Computed values

silver mercury indium selenide (AgHg<sub>2</sub>InSe<sub>4</sub>) (#121) | PET-MAD-S 1.6 (machine-learned potential) | Hill shear modulus 10.58 GPa | VRH Young's modulus 29.52 GPa | elastic modulus C<sub>11</sub> 54.48 GPa | elastic modulus C<sub>12</sub> 44.81 GPa | elastic modulus C<sub>13</sub> 42.97 GPa | elastic modulus C<sub>33</sub> 54.36 GPa